Calculated properties

| crystal | symmetry | case | functional | remark | ³¹P Fermi contact hyperfine constant [MHz] | anisotropic part of the ³¹P hyperfine tensor, (A∥ − a_iso)/2 [MHz] |
|---|---|---|---|---|---|---|
| zinc-blende GaP | F-43m | Cd on Ga's site next to Zn on Ga's site, charge -1, spin 1/2, about Cs symmetry, nucleus: P with 3 Ga at 2.33 to 2.35 Å and 1 Cd at 2.51 Å, 4.07 Å from the atom with the most spin | DD-PBE0 on HSE06 geometries | the isotropic part lacks core polarization | 33.5 | 32.1 |
| zinc-blende indium monophosphide | F-43m | vacancy-S pair (VIn–SP), charge 0, spin 1, about Cs symmetry, nucleus: P with 4 In at 2.56 Å, 4.05 Å from the atom with the most spin, mean of 2 alike | r2SCAN on HSE06 geometries | the ground state is unsure; the isotropic part lacks core polarization | 17.9 | 8.57 |